{"formula": "Ba2ZrTiO6", "sg": "P4/mmm", "case": "pressurized to 16 GPa", "xc": "PBEsol", "atomic volume [A^3/atom]": 12.7}
{"formula": "Ti3Sn3N8", "sg": "P-6", "xc": "PBE", "atomic volume [A^3/atom]": 15.6}
{"formula": "CdHgSSe", "sg": "P3m1", "xc": "PET-OMat-S (machine-learned potential)", "remark": "without LO-TO splitting", "top zone-centre optical mode [1/cm]": 241}
{"formula": "KSc2TaO6", "sg": "P4mm", "xc": "HSEsol", "calculated band gap [eV]": 3.50}